DFT results

compound  system  functional  remark  result
bare SnO2(110) in the rutile structure  ordered monolayer of the carboxylic acid C19H38O2 (R-COOH → RCOO* + H*, R = octadecyl, H* on a surface anion)  optB88-vdW on rev-vdW-DF2 geometries  not checked against measurements; sensitive to the slab's thickness; a small difference, which magnifies errors  reaction energy per additional molecule as coverage goes from 2.33 to 3.11 nm⁻² (negative if favourable) -4.2 eV
bare TiO2(110) in the rutile structure  ordered monolayer of the phosphonic acid C12H11O3P (R-PO(OH)2 → RPO3H* + H*, R = biphenyl-4-yl, H* on a surface anion)  r²SCAN+rVV10 on rev-vdW-DF2 geometries  not checked against measurements; sensitive to the slab's thickness; a small difference, which magnifies errors; at one density or more, not every molecule is bonded to the surface; at one density or more, protons moved, so the layer isn't quite the equation's product  reaction energy per additional molecule as coverage goes from 3.49 to 5.23 nm⁻² (negative if favourable) -1.3 eV
bare GaN(10-10)  ordered monolayer of the alcohol C4H10O (R-OH → RO* + H*, R = butyl, H* on a surface anion)  rev-vdW-DF2  not checked against measurements; a small difference, which magnifies errors  reaction energy per additional molecule as coverage goes from 2.43 to 3.04 nm⁻² (negative if favourable) -3.5 eV; reaction energy per additional molecule as coverage goes from 3.04 to 4.06 nm⁻² (negative if favourable) -2.3 eV
clean Al(111)  ordered monolayer of the carboxylic acid C7HF5O2 (R-COOH → RCOO* + ½ H2, R = pentafluorophenyl)  optB88-vdW on rev-vdW-DF2 geometries  not checked against measurements; a thicker slab binds a little more weakly; a small difference, which magnifies errors  reaction energy per additional molecule as coverage goes from 2.90 to 3.63 nm⁻² (negative if favourable) -3.3 eV; reaction energy per additional molecule as coverage goes from 3.63 to 4.15 nm⁻² (negative if favourable) -3.1 eV